Task: estimate the r2SCAN result for Na2TaNbO6 (space group C2).
Answer: theoretical energy band gap 4.35 eV